Calculated properties

rhombohedral LiInSeTe (R3m) was studied in SG4, where its directional harmonic mean hole mass ⟨1/m$_h$*⟩⁻¹ equals 0.362 m₀. Ba2SrMg2P4 (C2/m) was studied in GAM, where its directional harmonic mean hole mass ⟨1/m$_h$*⟩⁻¹ equals 0.421 m₀. orthorhombic CsBa$_2$TaO$_5$ (Immm) was studied in DFT (r2SCAN), where its directional harmonic mean hole mass ⟨1/m$_h$*⟩⁻¹ equals 2.472 m₀. Within WC, monoclinic MgGeSb$_2$O$_8$ (C2/m) (remark: doubtful) is found to have a directional harmonic mean hole mass ⟨1/m$_h$*⟩⁻¹ of 1.228 m₀.